Calculated properties

compound & symmetry & case & functional & remark & result \\
\hline
SiO$_2$ (silica) & P4$_1$2$_1$2, #92 & low cristobalite, [110] uniaxial tensile loading, transverse and shear stresses relaxed & RPBE & past the first instability in r2SCAN & true tensile stress (at 32.5% tensile strain) 37.2 GPa; true tensile stress (at 35% tensile strain) 40.9 GPa; true tensile stress (at 37.5% tensile strain) 44.6 GPa; true tensile stress (at 40% tensile strain) 48.1 GPa; true tensile stress (at 42.5% tensile strain) 51.4 GPa; true tensile stress (at 45% tensile strain) 54.2 GPa \\
LiF (lithium fluoride) & Fm$\bar{3}$m, #225 & under uniaxial tension along [111], all other stress components relaxed & r2SCAN & - & true tensile stress (at 15% tensile strain) 20.8 GPa \\
ZnO (zinc oxide) & P6$_3$mc, #186 & WZ structure, constant hydrostatic P = 8 GPa, tension ∥ [0001], other σ$_{ij}$ relaxed, σ and ε referenced to the hydrostatic state at P & RPBE & - & true tensile stress (at 15% tensile strain) 25.8 GPa; true tensile stress (at 17.5% tensile strain) 29.3 GPa; true tensile stress (at 18.9% tensile strain) 30.0 GPa; true tensile stress (at 20% tensile strain) 29.7 GPa; true tensile stress (at 20.3% tensile strain) 29.2 GPa; true tensile stress (at 20.6% tensile strain) 28.5 GPa \\
Cu (copper) & Fm$\bar{3}$m, #225 & periodically ordered alloy containing 1 Te_Cu per 16 Cu lattice sites, neutral Cu$_{15}$Te cell with Im-3m symmetry, [110] tension, lateral contraction and shears free to relax & r2SCAN & - & true tensile stress (at 10% tensile strain) 3.40 GPa \\
CoAl (cobalt aluminide) & Pm$\bar{3}$m, #221 & one-dimensional strain normal to (111), laterally clamped & r2SCAN & run without spin, though a magnetic state lies lower at the highest stress & true tensile stress (at 36% tensile strain) 36.2 GPa \\
CoFe (equiatomic iron-cobalt) & Pm$\bar{3}$m, #221 & under uniaxial tension along [111], all other stress components relaxed & RPBE & past the first instability in PBEsol & true tensile stress (at 20% tensile strain) 24.5 GPa; true tensile stress (at 22.5% tensile strain) 25.0 GPa; true tensile stress (at 25% tensile strain) 25.3 GPa; true tensile stress (at 27.5% tensile strain) 25.4 GPa; true tensile stress (at 30% tensile strain) 25.3 GPa; true tensile stress (at 32.5% tensile strain) 25.0 GPa \\
Pt (platinum) & Fm$\bar{3}$m, #225 & under uniaxial tension along [111], all other stress components relaxed & PBEsol & sensitive to the electronic smearing; past the first instability in r2SCAN & true tensile stress (at 5% tensile strain) 9.44 GPa; true tensile stress (at 7.5% tensile strain) 13.8 GPa; true tensile stress (at 10% tensile strain) 17.7 GPa; true tensile stress (at 12.5% tensile strain) 21.0 GPa; true tensile stress (at 15% tensile strain) 23.5 GPa; true tensile stress (at 17.5% tensile strain) 25.3 GPa \\
TiAl (titanium aluminide) & P4/mmm, #123 & L1₀, uniaxial tension along [101], other stresses relaxed & RPBE & - & true tensile stress (at 13.6% tensile strain) 12.0 GPa; true tensile stress (at 15% tensile strain) 11.9 GPa; true tensile stress (at 17.5% tensile strain) 10.1 GPa \\
Pd$_2$Si (palladium silicide) & P$\bar{6}$2m, #189 & Fe$_2$P-type crystal, [10$\bar{1}$0] tensile test, cell otherwise free to relax & r2SCAN & past the first instability in r2SCAN & true tensile stress (at 50% tensile strain) 15.2 GPa; true tensile stress (at 52.5% tensile strain) 15.0 GPa; true tensile stress (at 55% tensile strain) 14.8 GPa \\
AlNTi$_2$ & P6$_3$/mmc, #194 & MAX phase, tensile loading along [0001] under uniaxial-stress conditions & PBEsol & - & true tensile stress (at 15% tensile strain) 27.6 GPa; true tensile stress (at 17.5% tensile strain) 29.1 GPa; true tensile stress (at 20% tensile strain) 29.7 GPa; true tensile stress (at 22.5% tensile strain) 29.5 GPa; true tensile stress (at 25% tensile strain) 28.7 GPa \\
SrF2 & Fm-3m & fluorite-type structure, in tension along [100], other stresses relaxed & RPBE & - & true tensile stress (at 1% tensile strain) 0.90 GPa; true tensile stress (at 2.5% tensile strain) 2.24 GPa; true tensile stress (at 5% tensile strain) 4.44 GPa; true tensile stress (at 7.5% tensile strain) 6.61 GPa; true tensile stress (at 10% tensile strain) 8.74 GPa; true tensile stress (at 12.5% tensile strain) 10.8 GPa \\
W (tungsten) & Im$\bar{3}$m, #229 & periodically ordered alloy containing 1 Ni_W per 16 W lattice sites, W$_{15}$Ni (Pm-3m), neutral cell, [100] uniaxial tension with lateral and shear stresses relaxed & RPBE & - & true tensile stress (at 15% tensile strain) 21.4 GPa \\